Calculated properties

| formula | symmetry | case | functional | remark | formation energy [eV] |
|---|---|---|---|---|---|
| trigonal Ir3RhAl6 | P3m1, No. 156 | neutral Rh antisite on the Al site (RhAl) (site 5 of 6), 30-atom cell, μi = μi(pure element) | TPSS | doubtful: it includes the strain energy of another functional's geometry | 2.15 |